Simulation summary

Task: estimate the r2SCAN on r2SCAN+rVV10 geometries result for a free-standing (01-11) film of 6 cation layers cut from hexagonal (P-3m1) La2O3 (indexed on a 3.9 × 3.9 × 6.1 Å cell, 2×1 cell, with 1 × (O replaced by 2 F) on each face per 55 Å² cell) (remark: not checked against measurements).
Answer: surface formation energy (mean of both faces, relative to the crystal and free HF and H2O at 0 K) -0.19 J/m², energy relative to the bulk hexagonal (P-3m1) phase and free HF and H2O at 0 K -54.6 meV per cation, E_sub per substitution of 2 F for one O on the pristine slab, using HF and producing H2O (negative when energetically favoured) -3.222 eV and absolute difference in E_vac between the top and bottom surfaces 0.00 eV

Task: estimate the r2SCAN-D4//ωB97X-D3(BJ) result for the fragmentation of an isolated Hf(SiCl3)Cl3 molecule into HfCl3⁻ and SiCl3 upon electron attachment (remark: not checked against measurements).
Answer: minimum energy thermochemically required for the reaction at 0 K 1.48 eV

Q: What does transition-state theory on HSE06-D3(BJ)//r2SCAN+rVV10 give for the reaction Si-H* + SiH2I2 → Si-SiH2I* + HI on silicon (100) surface, 2×1 dimer reconstruction, with one hydrogen atom on each dimer atom (1.18 nm² cell, gas at 10 Pa) (remark: r2SCAN+rVV10 missed its lab check on sticking probabilities; an upper limit; other bonds change too; the saddle may be that of another motion; with estimated vibrations)?
A: The log10(net TOF / s⁻¹) at 150 °C, without competing reactions is -11.8, the log10(net TOF / s⁻¹) at 250 °C, without competing reactions is -9.6, the log10(net TOF / s⁻¹) at 350 °C, without competing reactions is -8.1 and the log10(net TOF / s⁻¹) at 450 °C, without competing reactions is -6.9.

Q: What does r²SCAN give for a freestanding 0.5-nm-thick (100)-oriented thin film of NbP (niobium phosphide) (space group I4_1md) (3 atomic layers) (remark: this method missed its lab check on elements' work functions; magnetic here, unlike the bulk, perhaps spuriously)?
A: The electron work function is 4.68 eV.